Simulation summary

Calculations on Y10CuAu (space group I4/mmm) with PET-OMat-S (machine-learned potential) yield a formation enthalpy of -0.16 eV/atom.
Calculations on CoP2O6 (space group P-31m) with DFT-HSE06 (remark: not the ground state) yield a formation enthalpy of -2.00 eV/atom.
Calculations on Cu2Mo (space group R-3m) with r2SCAN+SOC (remark: doubtful: it includes the strain energy of another functional's geometry) yield a formation enthalpy of 0.30 eV/atom.
Calculations on Al2Sc6NO (space group Fm-3m) with SevenNet-0 (machine-learned potential) yield a formation enthalpy of -1.40 eV/atom.
Calculations on Cu2BaO2 (space group I4_1/amd) with DFT-PBEsol yield a formation enthalpy of -1.40 eV/atom.
With OFR2, we obtain for MnCrB2 (space group Amm2) a formation enthalpy of -0.48 eV/atom.
With DFT-r2SCAN, we obtain for SnAu2S2Se (space group Cmc2_1) a formation enthalpy of -0.24 eV/atom.
Calculations on Hf3CN2 (space group P-3m1) with PET-OMAD-S (machine-learned potential) yield a formation enthalpy of -1.69 eV/atom.
With DFT-r2SCAN, we obtain for PtNb3N (space group Pmmm) a formation enthalpy of -0.72 eV/atom.
Calculations on AlPd2TiSr (space group I-4m2) with MACE-MPA-0 (machine-learned potential) yield a formation enthalpy of -0.59 eV/atom.
Calculations on Zn4Cd3S7 (space group R3m) with DFT-PBEsol yield a formation enthalpy of -0.72 eV/atom.
With r2SCAN+SOC, we obtain for Re3Nb (space group P4_2/mmc) a formation enthalpy of -0.04 eV/atom.
Calculations on PtIrSi (space group F-43m) with BLYP yield a formation enthalpy of -0.53 eV/atom.
With r2SCAN+D3(BJ)-ATM, we obtain for Ga2Rh2Ge (space group P-3m1) a formation enthalpy of -0.51 eV/atom.
Calculations on GaV4CdC2 (space group P-6m2) with r2SCAN+SOC yield a formation enthalpy of -0.50 eV/atom.
With PET-MAD-S 1.6 (machine-learned potential), we obtain for Mo2W3Ta2 (space group R-3m) a formation enthalpy of -0.11 eV/atom.
With SevenNet-0 (machine-learned potential), we obtain for CoRuMgSi (space group F-43m) a formation enthalpy of -0.33 eV/atom.
Calculations on BaFe2C2 (space group I4/mmm) with revTPSS (remark: doubtful: it includes the strain energy of another functional's geometry) yield a formation enthalpy of -0.07 eV/atom.
With DFT (LDA), we obtain for Na2SiP2 (space group Ibam) (remark: doubtful: it includes the strain energy of another functional's geometry) a formation enthalpy of -0.41 eV/atom.
With MACE-MPA-0 (machine-learned potential), we obtain for LiYSSe (space group Cmm2) a formation enthalpy of -1.74 eV/atom.
With DFT-PBEsol, we obtain for ordered Ba2AgAs0.5P0.5 (space group P2/m) a formation enthalpy of -0.62 eV/atom.
With DFT-r2SCAN, we obtain for Cd2Mg2KAs3 (space group R-3m) a formation enthalpy of -0.60 eV/atom.
Calculations on Hf5Ru3 (space group P4/mmm) with DFT-PBEsol yield a formation enthalpy of -0.54 eV/atom.
With PET-MAD-S 1.6 (machine-learned potential), we obtain for ordered MgTe0.25S0.75 (space group Cm) a formation enthalpy of -1.48 eV/atom.